Hf2GeSb (space group P63/mmc) / optB88-vdW / density of states N(E) averaged over approximately E_F ± 0.4 eV: 0.465 states/eV per atom
Y3ScIn4, (110) film, about 10 Å thick / DFT-HSE06 / calculated bandgap: 0.00 eV
MgNi2 (space group #227), Mn substituting for Ni, site fraction 1/16 / DFT-PBEsol / substitution energy: 0.51 eV
(110)-oriented Ti4TaAl5 surface (space group #123), 7.9 Å thick / AM05 / density of states N(E) averaged over approximately E_F ± 0.2 eV: 0.953 states/eV per atom
Zr2CoGe (space group P21/m), (001) surface, 6.9 Å film / r2SCAN+rVV10 / E_surf: 2.00 J/m2
K2N2O5 (space group #1) / r2SCAN+D4 (remark: doubtful: it relaxed to a cell whose proportions differ from the given one's by over 8%) / calculated largest energy gap near the Fermi level: 2.874 eV / calculated HOMO-LUMO energy gap ΔE_HL: 2.874 eV
Sr2CeO4 (space group Pbam), (100) surface, 9.1 Å film / DFT-HSE06 / calculated bandgap: 3.19 eV
Ta2AuAl (space group I4/mmm), (100) surface, 3.9 Å film / r2SCAN+SOC / calculated bandgap: 0.00 eV
CaMg14Hf (space group #187) / DFT-HSE06 / density of states N(E) averaged over approximately E_F ± 0.4 eV: 0.461 states/eV per atom
Ti2NbMo3N6 (space group #146), B substituting for N (site 1 of 2), site fraction 1/24 / DFT-r2SCAN / a-axis lattice constant: 4.976 Å / cell length c: 16.89 Å / average nearest-neighbor distance at the 6-coordinate dopant site: 2.196 Å / change in cell volume per atom: 0.710 %
Ti2Co4Al3 (space group P-3m1), Sn substituting for Al (14-fold site), 1 in 12 / DFT-PBEsol / density of states N(E) averaged over approximately E_F ± 0.4 eV: 0.701 states/eV per atom / net spin magnetic moment per cell: 5.244 μB / maximum site-projected spin moment: 0.616 μB
Sc5AsSe4 (space group #71), neutral As on the Se site (site 1 of 2), 30-site supercell / DFT (LDA) / density of states N(E) averaged over approximately E_F ± 0.4 eV: 0.543 states/eV per atom